With r2SCAN+rVV10, we obtain for the reaction WCl5 → WCl4* + Cl* (dissociative adsorption) on bare Ag(111) surface (1.15 nm² cell) a Bader charge of the reacting Ag atom at the transition state of 0.15 e, a Bader charge of the reacting W atom at the transition state of 1.67 e and a Bader charge of the reacting Cl atom at the transition state of -0.56 e.